Pb4CoCuAg2N2 (I4/mmm)
functional: r²SCAN
E_f: 0.35 eV atom⁻¹

CoCuGa2 (I-4m2)
functional: MACE-MPA-0 (machine-learned potential)
lowest zone-centre optic mode frequency (negative when imaginary): 107.2 cm-1

Sc2InGaN4 (C2/m)
functional: r²SCAN
atomic volume: 11.3 Å³ per atom

RaSnCl5F (Cm)
functional: r²SCAN+SOC
remark: doubtful
harmonic mean of the directional hole effective masses: 1.885 m0

Mg2ZnCdPt2O8 (Imm2)
functional: r²SCAN
atomic volume: 11.6 Å³ per atom

AgZnInSe3 (Cm), in the unit cell of AgCdInSe3
functional: GW (G0W0 from r²SCAN)
calculated Eg: 0.67 eV

ZrRh3B (Pm-3m)
functional: GAM
lowest zone-centre optic mode frequency (negative when imaginary): 146.3 cm-1

BaTiAs2O8 (C2/m)
functional: HSE
E_f: -2.22 eV atom⁻¹

RbLiSnCl6 (P312), biaxially strained by +0.8% in the (0001) plane
functional: GGA-PBEsol
calculated lowest direct band-gap energy E_dir: 3.031 eV

Sc2CuAgSn2S6 (Cm)
functional: HSE
mean separation ⟨d⟩ between copper and its 4 closest neighbors: 2.361 Å
mean separation ⟨d⟩ between silver and its 4 closest neighbors: 2.707 Å

CoAsTe (Pmn21)
functional: r²SCAN
E_f: -0.22 eV atom⁻¹

MgCd3S3Se (P3m1), under 4 GPa
functional: HSE
atomic volume: 24.1 Å³ per atom

Hf2NbIn (P4/mmm)
functional: r²SCAN
remark: doubtful
average Fermi velocity: 3.922 10⁵ m/s
intraband plasma frequency ωp (E ∥ c): 3.232 eV
ρλ product along [001]: 20.55 10⁻¹⁶ Ω m²

Ta2NbMo5 (C2/m)
functional: optB86b-vdW
calculated Eg: 0.00 eV

Cs2Mg2Au2SeS3 (Cm)
functional: r²SCAN
E_f: -1.22 eV atom⁻¹

Rb2LiIrBr6 (P-3m1)
functional: GGA-PBEsol
E_f: -1.28 eV atom⁻¹

SrHfP2O8 (P-3)
functional: HISS+SOC
remark: without LO-TO splitting
maximum zone-center phonon frequency (no LO-TO splitting): 1270 cm-1

V2NiSi2 (Immm)
functional: optPBE-vdW
average DOS within approximately ±0.2 eV of the Fermi level: 0.549 states/eV per atom

In2Ga2AlP5 (I-4m2)
functional: PET-OMat-S (machine-learned potential)
Voigt–Reuss–Hill shear modulus: 38.96 GPa
E_VRH: 98.48 GPa
elastic constant C11: 128.1 GPa
elastic constant C12: 27.35 GPa
elastic constant C13: 52.18 GPa
elastic constant C33: 105.9 GPa

Ni6InSn (P-6m2)
functional: HSE
atomic volume: 12.5 Å³ per atom

TaAg2 (Cmcm)
functional: SOGGA
average DOS within approximately ±0.4 eV of the Fermi level: 0.645 states/eV per atom
Voigt–Reuss–Hill shear modulus: 52.09 GPa
E_VRH: 141.6 GPa
largest normal-mode wavenumber at the simulation cell's Brillouin-zone center: 188.9 cm-1
Poisson's ratio (Voigt–Reuss–Hill average): 0.359
longitudinal sound velocity vl (polycrystalline): 4.239 km s⁻¹

NaSbSe2 (R3m)
functional: r²SCAN-L
calculated Eg: 0.63 eV
observed: NaSbSe2 (Fm-3m): band gap = 1.3 eV (298 K, approximate)

Pb5SSe3Te (I4mm), ε_[001] = -1.5%, uniaxial
functional: GFN1-xTB (tight binding)
remark: without LO-TO splitting
maximum zone-center phonon frequency (no LO-TO splitting): 268 cm-1

Ti6CSb (R-3)
functional: TM
atomic volume: 16.0 Å³ per atom